DFT results

formula & system & method & remark & dissociation energy at 0 K [eV] \\
\hline
gas-phase dissociation Ta(O)Me⁺ → TaMe + O⁺ & - & ωB97M-V//ωB97X-D3(BJ) & not checked against measurements & 14.23 \\
gas-phase dissociation MoCpMe(CO)⁻ → MoCp(CO)⁻ + CH3 & - & ωB97M-V//ωB97X-D3(BJ) & not checked against measurements; a ground state's spin is unsure & 2.88 \\
reaction CF3CH2OCF2CHF2⁺(g) → CHF2CFOCH2CF3⁺(g) + F(g) & parent molecule: 1,1,2,2-tetrafluoroethyl 2,2,2-trifluoroethyl ether & ωB97M-V//ωB97X-D3(BJ) & not checked against measurements & 1.69 \\
the gas-phase dissociation RhH(CO)3⁻ → RhH(CO)2⁻ + CO & - & ωB97M-V//ωB97X-D3(BJ) & not checked against measurements & 1.31 \\
the gas-phase dissociation CuCl(C2Me2)⁻ → Cu(C2Me2) + Cl⁻ & C2Me2: 2-butyne & ωB97M-V//ωB97X-D3(BJ) & not checked against measurements & 1.94 \\
gas-phase dissociation CoCp(CNMe)⁻ → CoCp + CNMe⁻ (as loosely held pieces) & CNMe: methyl isocyanide & ωB97M-V//ωB97X-D3(BJ) & not checked against measurements; far from the other functionals; spin-contaminated & 2.52 \\
reaction NBr3⁺(g) → NBr2⁺(g) + Br(g) & - & ωB97M-V//ωB97X-D3(BJ) & not checked against measurements & 1.71 \\
gas-phase dissociation GaCl3(AsH3)⁺ (in loosely held pieces) → GaCl3 + AsH3⁺ & - & ωB97M-V//ωB97X-D3(BJ) & not checked against measurements; DFT may falsely share the charge between the ion's pieces & 0.63 \\
gas-phase dissociation InMe2F⁻ → InMeF⁻ + CH3 & - & ωB97M-V//ωB97X-D3(BJ) & not checked against measurements & 1.42 \\
dissociation of gaseous InF(NH2)⁻ into InF⁻ and NH2 & - & ωB97M-V//ωB97X-D3(BJ) & not checked against measurements & 3.03 \\
the gas-phase dissociation InHCl⁻ → InH⁻ + Cl & - & ωB97M-V//ωB97X-D3(BJ) & not checked against measurements & 4.65 \\
gas-phase dissociation Ir(dmae)2⁺ → Ir(dmae) + dmae⁺ (rearranged) & dmae: 2-dimethylaminoethoxo & ωB97M-V//ωB97X-D3(BJ) & not checked against measurements & 4.89 \\
gas-phase fragmentation [C2F5CH2OH]⁻ (weakly associated fragments) → [CF3CFCH2OH]⁻ + F & parent molecule: 2,2,3,3,3-pentafluoro-1-propanol & ωB97M-V//ωB97X-D3(BJ) & not checked against measurements & 3.38 \\
formation of the H⁺ fragment ion from gaseous WHCl3⁺ by neutral loss of WCl3 & - & ωB97M-V//ωB97X-D3(BJ) & not checked against measurements & 7.95 \\
the gas-phase dissociation HOCH2CH2OH⁺ → HOCHCH2OH + H⁺ & parent molecule: ethylene glycol & ωB97M-V//ωB97X-D3(BJ) & not checked against measurements & 7.91 \\
gas-phase dissociation nBuNH2⁺ → nBu + NH2⁺ & parent molecule: butylamine & ωB97M-V//ωB97X-D3(BJ) & not checked against measurements & 6.17 \\
reaction ScCl2Br⁺(g) → ScClBr⁺(g) + Cl(g) & - & ωB97M-V//ωB97X-D3(BJ) & not checked against measurements & 1.78 \\
gas-phase dissociation NiH(dmap)⁻ → NiH + dmap⁻ & dmap: 1-dimethylamino-2-propoxo & ωB97M-V//ωB97X-D3(BJ) & not checked against measurements & 2.67 \\
gas-phase dissociation SnH3(NHtBu)⁺ → SnH2(NHtBu)⁺ + H & - & ωB97M-V//ωB97X-D3(BJ) & not checked against measurements & 1.85 \\
the gas-phase dissociation SbClBr2⁺ → SbClBr⁺ + Br & - & ωB97M-V//ωB97X-D3(BJ) & not checked against measurements & 0.95 \\
dissociation of gas-phase WO⁺ into W⁺ and O & - & ωB97M-V//ωB97X-D3(BJ) & not checked against measurements; includes a large, rough spin-orbit shift & 6.81 \\
the gas-phase dissociation SiH3(NC4H8)⁺ → SiH2(NC4H8)⁺ + H & ligand: pyrrolidino & ωB97M-V//ωB97X-D3(BJ) & not checked against measurements & 2.10 \\
gas-phase dissociation MoCp2(NH2)2⁺ (rearranged) → MoCp(NH2)2⁺ + Cp & - & ωB97M-V//ωB97X-D3(BJ) & not checked against measurements; a ground state's spin is unsure & 2.38 \\
dissociation of Ir(CO)3(NO)⁺ into Ir(CO)3⁺ and NO in the gas phase & - & ωB97M-V//ωB97X-D3(BJ) & not checked against measurements; far from the other functionals & 1.47 \\
the gas-phase dissociation BFI⁻ → BF + I⁻ & - & ωB97M-V//ωB97X-D3(BJ) & not checked against measurements & 0.27 \\
gas-phase dissociation SnCl4(NHMe2)⁻ → SnCl3(NHMe2) + Cl⁻ & - & ωB97M-V//ωB97X-D3(BJ) & not checked against measurements & 1.89 \\
the gas-phase dissociation Ta(OEt)4⁺ → Ta(OEt)3 + OEt⁺ (rearranged) & - & ωB97M-V//ωB97X-D3(BJ) & not checked against measurements & 5.68 \\
the gas-phase dissociation WOCl4(OH2)⁺ → WOCl3(OH2)⁺ + Cl & - & ωB97M-V//ωB97X-D3(BJ) & not checked against measurements & 0.61 \\
gas-phase dissociation Ti(vinyl)(OMe)3⁻ → Ti(OMe)3 + C2H3⁻ & - & ωB97M-V//ωB97X-D3(BJ) & not checked against measurements & 2.62 \\
the gas-phase dissociation HfClBr3⁻ → HfBr3 + Cl⁻ & - & ωB97M-V//ωB97X-D3(BJ) & not checked against measurements & 2.96 \\
reaction SnHCl2⁺(g) → SnCl2⁺(g) + H(g) & - & ωB97M-V//ωB97X-D3(BJ) & not checked against measurements & 2.78 \\
reaction SiF2(OSiH3)⁺(g) → SiF(OSiH3)⁺(g) + F(g) & - & ωB97M-V//ωB97X-D3(BJ) & not checked against measurements & 6.14 \\